Simulation summary

crystal; system; functional; remark; ΔE‡ relative to the separated reactants [eV]; activation barrier relative to the adsorbed state [eV]
dried a-SiO₂ with strained, exposed Si sites and 1.4 free OH/nm²; "reaction [C6H5N]H* + HfCl4 → [C6H5N]HfCl3* + HCl at a full inhibitor layer of aniline (bound by aniline → C6H6N* + H*; 1.4 per nm²), A = 1.45 nm² per cell"; rev-vdW-DF2//r2SCAN+rVV10; "not checked against measurements; from a constrained structure, not a true saddle; one patch of a glass that a learned potential made; the slab has a lower form"; 0.50; 1.40